CdInAlO4 (space group R3m, no. 160), Sn_Al, 1 in 4 / GGA-PBE / substitution energy E_sub 4.3 eV
Ta2VC3 (space group C2/m, no. 12), Ti_Ta, 1 in 10 / r²SCAN / substitution energy E_sub -0.9 eV
Ge5SiN8 (space group I-4, no. 82), Sb_Ge (site 1 of 2), 1 in 10 / MACE-MPA-0 (machine-learned potential) / substitution energy E_sub 2.1 eV
HfTiSe2Te2 (space group Pm, no. 6), Cl_Te (next to 1 Hf and 2 Ti), 1 in 8 / rev-vdW-DF2 / substitution energy E_sub -1.4 eV
NbP (space group I41md), Ta substituting for Nb, 1 in 18 / r²SCAN / substitution energy E_sub 0.2 eV
zinc-blende indium phosphide (space group F-43m, no. 216), Se_P, 1 in 16 / PET-OMat-S+D3(BJ) (machine-learned potential) / substitution energy E_sub -0.5 eV
IGZO (space group R3m, no. 160), Cd_Ga, 1 in 4 / GGA-PBE (remark: doubtful: it includes the strain energy of another functional's geometry) / substitution energy E_sub 3.6 eV
Cd3S2Se (space group P3m1, no. 156), Cl_S (site 2 of 2), 1 in 8 / r²SCAN / substitution energy E_sub 0.6 eV
NiAg2Cu2Al5 (space group Cm, no. 8), Zn_Al (next to 4 Ag, 1 Cu and 1 Ni), 1 in 15 / GGA-PBEsol / substitution energy E_sub 0.3 eV
IrCoCu2Al4 (space group Cmm2, no. 35), Ni_Co, 1 in 4 / MACE-MPA-0 (machine-learned potential) / substitution energy E_sub -0.1 eV
AgMg2GaS4 (space group Pmn21), Au substituting for Ag, 1 in 4 / PET-OMAD-S (machine-learned potential) / substitution energy E_sub 0.6 eV
Ga5AlPAs5 (space group Pm, no. 6), Ge_Ga (site 1 of 5), 1 in 10 / revPBE (remark: doubtful: it includes the strain energy of another functional's geometry) / substitution energy E_sub 1.1 eV
wurtzite indium nitride (space group P63mc, no. 186), Pb_In, 1 in 18 / r²SCAN / substitution energy E_sub 2.0 eV
1T-HfSe2 (space group P-3m1), P substituting for Se, 1 in 18 / SCAN (remark: doubtful: it includes the strain energy of another functional's geometry) / substitution energy E_sub 2.1 eV
D019 yttrium trialuminide (space group P63/mmc, no. 194), Sn_Al, 1 in 18 / MACE-MPA-0 (machine-learned potential) / substitution energy E_sub 0.3 eV
molybdenum monoarsenide (space group P63/mmc, no. 194), W_Mo (site 2 of 2), 1 in 16 / SevenNet-l3i5 (machine-learned potential) / substitution energy E_sub 0.6 eV
disodium hydrogen phosphate (space group P21, no. 4), N_O (site 4 of 4), 1 in 16 / r²SCAN / substitution energy E_sub 5.2 eV
hafnon (hafnium silicate), In_Hf, 1 in 6 / MACE-MPA-0 (machine-learned potential) / substitution energy E_sub 7.9 eV
Ni3InBi (space group P-6m2, no. 187), Ga_In, 1 in 6 / LDA (remark: doubtful: it includes the strain energy of another functional's geometry) / substitution energy E_sub 0.0 eV
Al4PAs2Sb (space group Pm, no. 6), Ge_Sb, 1 in 4 / AM05 (remark: doubtful: it includes the strain energy of another functional's geometry) / substitution energy E_sub 0.7 eV
palladium silicide (space group I4/mmm, no. 139), Cd_Pd, under +1.5% of biaxial strain in the (001) plane, 1 in 16 / MS2 (remark: doubtful: it includes the strain energy of another functional's geometry) / substitution energy E_sub 2.2 eV
half-Heusler MgCuSn, Cd_Mg, 1 in 8 / GGA-PBEsol / substitution energy E_sub 0.6 eV
Pb3S2Se (space group P-1, no. 2), As_S (site 3 of 3), 1 in 12 / GGA-PBE (remark: doubtful: it includes the strain energy of another functional's geometry) / substitution energy E_sub 1.6 eV
TaIrO4 (space group Pmn21), Ti substituting for Ta, 1 in 4 / GGA-PBEsol / substitution energy E_sub -1.5 eV
LiNbO3-type manganese metastannate, Ga_Sn, 1 in 8 / GGA-PBEsol / substitution energy E_sub -0.6 eV
wurtzite SiGe (space group P63mc), In substituting for Si, 1 in 18 / GGA-PBEsol / substitution energy E_sub 0.7 eV
Ga3Al4P7 (space group R3m, no. 160), Cd_Ga (site 3 of 3), 1 in 9 / SevenNet-l3i5 (machine-learned potential) / substitution energy E_sub 1.0 eV
SnSiO4 (space group Cmmm, no. 65), N_O (3-fold site), 1 in 16 / GGA-PBE (remark: doubtful: it includes the strain energy of another functional's geometry) / substitution energy E_sub 4.5 eV
MgCd2Se3 (space group P21, no. 4), Sb_Mg, 1 in 4 / r²SCAN / substitution energy E_sub 4.2 eV
willemite-II silicon nitride (space group I-43d, no. 220), Bi_Si, 1 in 12 / r²SCAN (remark: doubtful) / substitution energy E_sub 7.3 eV
15R-ZnS (space group R3m), Se substituting for S (site 4 of 5), 1 in 20 / GGA-PBE / substitution energy E_sub 0.3 eV
ZrTiSi4 (space group Amm2, no. 38), Al_Si (site 4 of 4), 1 in 20 / r²SCAN / substitution energy E_sub -0.1 eV